Calculated properties

Task: estimate the r2SCAN+rVV10 with HSE06 band edges result for F on Se's site in La10Se19 (P42/n) (site 2a at 0.25 0.25 0.25, in the growth that favours it most) (remark: further charges may be stable).
Answer: energy of defect formation with the Fermi level at the gap centre 0.92 eV